First-principles data

Q: What does r²SCAN give for a N-on-O substitution (N_O) (4-fold site) in NaBiZr₂O₆ (R3, No. 146) (1 in 18)?
A: The substitution energy is 5.14 eV.